Computed values

Within ωB97M(2)//PBE0-D3(BJ), the gas-phase reaction BBr3 + NH3 → BBr2(NH2) + HBr (remark: not checked against measurements; the barrier from the reactants' complex may be much higher) is found to have an enthalpy of activation, ΔH‡, at T = 298 K for a single step, with separated reactants as the zero of enthalpy of 3.4 kJ mol⁻¹.

Within rev-vdW-DF2, the dissociation of adsorbed AlCl3 into adsorbed AlCl2 and Cl on the Al/Ni-terminated NiAl(110) surface is found to have an Al–Cl distance in the transition state, breaking bond of 2.91 Å, a magnitude of the imaginary vibrational wavenumber at the saddle point, slab kept rigid of 10 cm-1, a q$_{Bader}$(ads) at the TS of -0.41 e and a zero-point energy correction to the forward activation energy of -0.02 eV.